DFT results

amorphous SiO2 with 4.1 OH per nm², Mo(CO)6 adsorbed on a full inhibitor layer of methanesulfonic acid (bound by MeSO3H + OH* → CH3SO3* + H2O; 3.4 per nm²), less one molecule per cell,, 1.45 nm² cell, gas at 10 Pa / transition-state theory on rev-vdW-DF2//r2SCAN+rVV10 (remark: not checked against measurements; one patch of a glass that a learned potential made; the slab has a lower form; with estimated vibrations) / log10 of the equilibrium site occupancy (fraction of sites) by the intact molecule at 250 °C, neglecting reactions: -5.7